Calculated properties

With r2SCAN (on a learned potential's structures, which DFT didn't relax again where its forces were small, with any size correction from that potential's own relaxations), we obtain for ZrVO4 (P2/c) an interstitial Cu migration barrier along the lowest-energy path of 0.501 eV.
Calculations on zircon-type yttrium orthovanadate with r2SCAN (on a learned potential's structures, which DFT didn't relax again where its forces were small, with any size correction from that potential's own relaxations) yield an interstitial Cu migration barrier along the lowest-energy path of 0.077 eV.
Calculations on SrAl2O4 (strontium aluminate) (P2_1, no. 4) with r2SCAN (on a learned potential's structures, which DFT didn't relax again where its forces were small, with any size correction from that potential's own relaxations) yield an interstitial Cu migration barrier along the lowest-energy path of 1.433 eV.
Calculations on kosmochlor (NaCrSi2O6) (ion: Cu, by: interstitial, directions: 1) with r2SCAN (on a learned potential's structures, which DFT didn't relax again where its forces were small, with any size correction from that potential's own relaxations) yield an interstitial Cu migration barrier along the lowest-energy path of 1.156 eV.
With r2SCAN+U (on a learned potential's structures, which DFT didn't relax again where its forces were small, with any size correction from that potential's own relaxations), we obtain for NaMnSi2O6 (C2/c) an interstitial Cu migration barrier along the lowest-energy path of 0.681 eV.
Calculations on Hf2ZrGeO8 (I-42m, no. 121) with r2SCAN (on a learned potential's structures, which DFT didn't relax again where its forces were small, with any size correction from that potential's own relaxations) yield an interstitial Cu migration barrier along the lowest-energy path of 1.084 eV.
Calculations on V4O9 (Pnma, no. 62) with r2SCAN+U (on a learned potential's structures, which DFT didn't relax again where its forces were small, with any size correction from that potential's own relaxations) yield an interstitial Cu migration barrier along the lowest-energy path of 0.319 eV.
Calculations on Sr3MgSi2O8 (tristrontium magnesium disilicate) (C2/c, no. 15) (ion: Cu, by: interstitial, directions: 1) with r2SCAN (on a learned potential's structures, which DFT didn't relax again where its forces were small, with any size correction from that potential's own relaxations) (remark: here with no correction for the supercell's size) yield an interstitial Cu migration barrier along the lowest-energy path of 0.873 eV.